First-principles data

Se3W [P4/ncc, #130], under biaxial strain of -1.5% in the (001) plane, other dimensions fixed
functional: PBE+D3(BJ)
remark: doubtful: the gap is so narrow that the bands may be inverted
orientationally averaged effective hole mass (harmonic average): 0.538 m0

Mg2STe3Zn2 [Pmm2, #25]
functional: PBEsol
orientationally averaged effective hole mass (harmonic average): 0.477 m0

GeMgO3 [R-3, #148], using the MgSiO3 cell parameters
functional: r2SCAN
orientationally averaged effective hole mass (harmonic average): 1.462 m0

Al5As4Sb [R3m, #160]
functional: PBE
orientationally averaged effective hole mass (harmonic average): 0.262 m0

w-BN [P63mc, #186], uniaxially strained by +3% along [0001]
functional: PBEsol
orientationally averaged effective hole mass (harmonic average): 0.680 m0

C4Cs4PdPt [P-3m1, #164]
functional: WC
orientationally averaged effective hole mass (harmonic average): 0.488 m0

O4SiSn [P2, #3], uniaxially strained by +1.5% along [010]
functional: PBEsol
remark: doubtful
orientationally averaged effective hole mass (harmonic average): 4.870 m0

GeSi4C5 [P3m1], on the lattice of SnSi4C5
functional: PBEsol
orientationally averaged effective hole mass (harmonic average): 0.521 m0

AlBP2 [Pmm2]
functional: LDA
orientationally averaged effective hole mass (harmonic average): 0.480 m0

ReO3-type O3W, uniaxially strained by -1.5% along [001]
functional: PBE
remark: doubtful
orientationally averaged effective hole mass (harmonic average): 1.735 m0

BrI2Na3 [P4/mmm, #123]
functional: PBEsol
orientationally averaged effective hole mass (harmonic average): 0.682 m0

As4S3Te3 [R3m, #160]
functional: r2SCAN+rVV10
orientationally averaged effective hole mass (harmonic average): 0.185 m0

AgCl6InTl2 [P-3m1, #164]
functional: PBE
remark: doubtful
orientationally averaged effective hole mass (harmonic average): 2.541 m0

HfO8Ti2Zr [Pm, #6], uniaxially strained by -0.75% along [010]
functional: PBEsol
remark: doubtful
orientationally averaged effective hole mass (harmonic average): 7.077 m0

BaPbF4 [P4/nmm]
functional: LAK
remark: doubtful
orientationally averaged effective hole mass (harmonic average): 5.319 m0

Ag2SnF6 [P-31m]
functional: PBE+D3
remark: doubtful
orientationally averaged effective hole mass (harmonic average): 3.592 m0

AgF4Sc [R-3m, #166]
functional: rSCAN
remark: doubtful
orientationally averaged effective hole mass (harmonic average): 5.106 m0

AsP3Sn2Zn2 [C2, #5], biaxial ε_∥ = -1%, (010) plane
functional: PBEsol
orientationally averaged effective hole mass (harmonic average): 0.115 m0
E(ε) − E(0): 1.626 meV per atom
average in-plane stress (tensile positive): -1.072 GPa

Pb2SSe [P4/nmm, #129], biaxial ε_∥ = +0.75%, (001) plane
functional: WC
orientationally averaged effective hole mass (harmonic average): 0.120 m0

As2O8SiW [Pm, #6]
functional: LDA
orientationally averaged effective hole mass (harmonic average): 1.708 m0

GeN8Si5 [Cc, #9]
functional: PBEsol
orientationally averaged effective hole mass (harmonic average): 1.400 m0

AlGaO3 [R3c, #161], +2.4% axial strain along [0001] at fixed cross-section
functional: PBEsol
orientationally averaged effective hole mass (harmonic average): 1.436 m0
E(ε) − E(0): 5.936 meV per atom
uniaxial stress σ (positive in tension): 9.090 GPa

Y2Sc4InN7 [Cm]
functional: LDA
orientationally averaged effective hole mass (harmonic average): 0.517 m0

YSc2InN4 [I4/mmm], -2.4% uniaxial strain along [110], other dimensions held
functional: PBE
remark: doubtful
orientationally averaged effective hole mass (harmonic average): 0.439 m0